First-principles data

| formula | symmetry | case | method | result |
|---|---|---|---|---|
| titanium monoselenide(100) slab | Pnma, no. 62 | 12.8 Å slab | DFT-LDA | work function 5.0 eV |
| NbMo2(100) slab | Fmmm, no. 69 | 4.8 Å slab | PET-MAD-S 1.6 (machine-learned potential) | surface energy 3.1 J/m2 |